Ag1 Al2 Ru1 Ti2 (P-6m2)
functional: PET-OMAD-S (machine-learned potential)
remark: without LO-TO splitting
highest Γ-point phonon frequency: 340 cm^-1